Calculated properties

| Crystal | Case | Theory | Remark | Result |
|---|---|---|---|---|
| the aqueous cleavage of the Si-O bond of Si(CH3)F2-OSiH3 (a cluster model of a low-k organosilicate) by water (helped by H3PO4) | 3 further explicit waters, etchant at 1 mol/L, associative path | ωB97M-V/SMD//B3LYP-D4 | this method missed its lab check | effective activation Gibbs energy at 25 °C (maximum rise above the lowest preceding minimum, reactants included) 61.1 kJ mol⁻¹; log10 k (Eyring, per bond, k in s⁻¹, 25 °C, 1 M etchant) 2.1; log_10 of the per-bond second-order Eyring rate constant (M⁻¹ s⁻¹) at 25 °C in the dilute limit 2.1 |
| fluorinated monoclinic HfO2(-111), with 18.3 F per nm² | band of the Hf-F stretch of F bonded to two Hf (mixed with the antisymmetric Hf-F stretch of F bonded to three Hf; the higher in wavenumber of 2 such; 9 modes per cell), 1.3 nm² cell | r2SCAN+rVV10 | - | mean bond distance of the stretching bonds 2.016 Å; k∥ (Cartesian, interatomic, along the bond) 12.4 eV/Å²; participation of the named motion in the band 70 % |
| p(2×2) asymmetric-dimer reconstruction of clean Ge(100) | Si atom (in I2Si; bonded to 2 I, and to Ge of the surface) of reacted SiI4 (split into I2Si (on Ge) and 2 × I (on Ge)), coverage 0.78 per nm² | r2SCAN ΔSCF on r2SCAN+rVV10 geometries | not checked against measurements; other products may be lower | shift in Si 2p3/2 core ionisation energy relative to silicon attached to 4 I in SiI4 gas -3.53 eV; ΔBE_initial(Si 2p3/2) vs. Si bonded to 4 I in SiI4(g) -1.79 eV; core-hole screening part of the Si 2p3/2 CLS relative to Si coordinated to 4 I in an isolated SiI4 molecule -1.74 eV |
| AlN(10-10), clean surface | band of the C-H stretch of CH3 bonded to N (the 3rd highest in wavenumber of 6 such; one mode per cell) at the reacting site after the step Hf(NMe2)4 → Hf(NMe2)3* + NMe2*, 0.9 nm² cell | HSE06-D3(BJ) | not checked against measurements; this method's intensities are noisy here, and weak ones by twofold or more; the product may have lower forms | out-of-plane IR intensity per cell 0.2 km/mol |
| orthorhombic (Pca2_1) Hf0.5Zr0.5O2(001) ferroelectric capacitor with Ta-terminated TaN(111) electrodes at zero bias | 8 cation planes thick, ordered alloy, rock-salt TaN strained to fit the film, abrupt single-domain model, polarization counted from cubic fluorite, with 1 O removed for each outermost cation at its top interface, polarized away from the top interface, planes counted from the interface that the polarization points away from | r2SCAN+rVV10 | not checked against measurements | LDOS at EF (cation plane 7) 0.0078 per eV per cation; LDOS at EF (cation plane 8) 0.18 per eV per cation |
| NO(ads) on Rh(100) | - | r2SCAN+rVV10//rev-vdW-DF2 | the same calculation in rev-vdW-DF2 missed its lab check on binding energies | ΔG of adsorption at 200 °C and a pressure of 10 Pa, harmonic adsorbate model -1.61 eV; ΔG of adsorption at 300 °C and a pressure of 10 Pa, harmonic adsorbate model -1.37 eV; ΔG of adsorption at 400 °C and a pressure of 10 Pa, harmonic adsorbate model -1.13 eV |
| monoclinic Ga2O3 | S on the O site paired with Li on the Ga site (SO–LiGa), charge -2, on the O site with 3 Ga at 1.84 to 1.94 Å and the Ga site with 4 O at 1.84 to 1.87 Å, atom: S with 2 Ga at 2.24 Å, 1 Li at 2.27 Å and 2 O at 2.86 to 2.87 Å, part of the defect | r2SCAN meta-GGA | - | ground-state partial charge on sulfur from Bader analysis -1.03 e |
| saddle point for O migration into the Ru(10-10) surface | the most weakly bound atom of an adsorbed layer of 4.3 O atoms/nm² (3 per cell), with the others left on the surface, between its most stable site on the surface and that up to 2.15 Å deep | rev-vdW-DF2 | rough, as the saddle is mainly a motion of other atoms; the saddle leads to a state with another adatom moved | frequency ν of the softer of the two O vibrations perpendicular to the diffusion path, host held fixed 312 cm-1; frozen-host vibration frequency of the oxygen atom for the harder of its two modes transverse to the path 562 cm-1 |
| clean (110)-oriented NiAl surface | C atom (bonded to 2 C and O) of intact adsorbed phenol, coverage 1.08 per nm² | PBEsol ΔSCF on r2SCAN+rVV10 geometries | its lab check passed, but had no case like this | EB(C 1s) (EF = 0, calibrated to one experimental line) 286.34 eV |
| reactant complex of the gas-phase protolysis Ir(CH2CHCHCH2)Cp + HCOOH → Ir(CH2CHCHCH2)(HCOO) + CpH | singlet | PW6B95-D3(BJ)//ωB97X-D3(BJ) | not checked against measurements | ΔH_298 with respect to the isolated reactants -37.3 kJ mol⁻¹ |
| amorphous In-Ga-Zn-O (In:Ga:Zn = 1:3:6) | Ga atom (bonded to 4 O; 3.72 Å from the defect) at interstitial H (charge -1; as a hydroxyl; nearest metals Zn at 2.3 Å, Zn at 2.4 Å, Ga at 2.6 Å, Zn at 2.6 Å and In at 3.0 Å) | r2SCAN meta-GGA | not checked against measurements; a learned potential made the glass; metals trap two of the electrons, and in HSE06 such forms are almost never as stable as charge +1; includes a lasting rearrangement of the glass; without the cell's charged background, about 0.2 eV higher per unit of positive charge; with the core hole its sign may differ | ΔEB(Ga 1s, initial state) with respect to the pristine-film Ga average 0.02 eV; Ga 1s binding energy shift in the initial-state approximation, relative to the same atom without the defect -0.03 eV |
| wurtzite GaN | Zn on the Ga site paired with Be on the Ga site (ZnGa–BeGa), net spin 1 μB at charge -1 and 0 μB at charge -2 | r2SCAN meta-GGA | the pair isn't bound at some charges | ΔQ in the one-dimensional configuration coordinate diagram (-1/-2) 0.94 amu^½ Å; largest atom displacement on changing charge state, -1/-2 0.07 Å |